Computed values

* RhH(CO)4_ads on rhodium (111): rev-vdW-DF2 (remark: a bond is so stretched that an adsorbate may be little more than its pieces; some starts fell apart, so it may be short-lived) shortest rhodium-rhodium bond from adsorbate to surface 2.70 angstrom, closest C(ads)–Rh(surf) contact 1.98 angstrom, closest H(ads)–Rh(surf) contact 1.78 angstrom, longest Rh–C bond in the adsorbed species 2.09 angstrom, longest C–O bond in the adsorbed species 1.18 angstrom